orthorhombic perovskite lead zirconate [Pbam] | LDA (remark: doubtful: it includes the strain energy of another functional's geometry) | formation energy: -2.7 eV per atom